formula  method  remark  formation energy [eV]
4-fold vacancy next to a single Mg atom in polar HfO2 (Δμ(O) = −3 eV)  VASP (HSE06 single points, Freysoldt)  Fermi level 2 eV below the conduction edge  2.58